r2SCAN+rVV10 gives (0001)-oriented wurtzite-type Zn0.67Mg0.33O between W-terminated WN(0001) electrodes at zero bias (8 cation planes thick, ordered alloy with zigzag chains of the rarer cation, NiAs-type WN strained to fit the film, single domain, at the interface that the polarization points away from) (remark: not checked against measurements; an interface reacted) an areal density of Mg(film)–W(electrode) contacts of 11.0 per nm², a shortest contact distance between film Mg and electrode W atoms of 3.02 Å and a ⟨d⟩ of Mg(film)–W(electrode) contacts of 3.09 Å.